Simulation summary

Formula & Space group & System & Theory & Result \\
\hline
ordered Ba0.0625Sr0.9375 & P4/mmm, No. 123 & neutral Va_Sr (site 5 of 7), calculated in a cell of 32 atoms & PBEsol & mean density of states in a window of roughly ±0.4 eV centred on EF 1.417 states/eV per atom \\
TiNi2 & P63/mmc, No. 194 & (10-10) face, 8.1 Å thick layer & HSE03 & calculated energy gap 0.0 eV \\
TbIrSi3 & I4mm, No. 107 & - & SevenNet-0 (machine-learned potential) & volume per atom 17 Å^3/atom \\
molybdenum diphosphide & Cmc21, No. 36 & Ni_Mo, substituted fraction x = 1/12 & HSE06 & energy of substitution 2.3 eV \\
Hf3AlN & Cmcm, No. 63 & In_Al, substituted fraction x = 1/6 & r²SCAN & energy of substitution 0.5 eV \\
BaCaSnP2 & Cmc21, No. 36 & - & HSE06 & volume per atom 28 Å^3/atom \\
ordered RbKAgAs0.25P0.75 & Cm, No. 8 & - & GAM & effective mass of electrons 0.30 m₀ \\
SiO2 & C2/m & Ag substituting for Si (site 2 of 3), 1 in 12 & r²SCAN & energy of substitution 12.8 eV \\
Zn2Cd4S5Se & P1, No. 1 & - & HSE06 & mean nearest-neighbour (NN) distance of cadmium for a coordination number of 4 2.563 Å \\
Ca2Ag3In2 & C2/m & (100) surface, 15.3 Å film & PBEsol & surface energy σ 0.8 J m⁻² \\
Ca2Ru2O7 & I41/amd, No. 141 & Pb_Ru, substituted fraction x = 1/8 & PET-MAD-S 1.6 (machine-learned potential) & energy of substitution 1.2 eV \\
rhombohedral bismuth iron oxide & - & Pd_Fe, substituted fraction x = 1/6 & r²SCAN & total spin magnetic moment of the cell 4 Bohr magnetons; maximum local spin moment 3.888 Bohr magnetons \\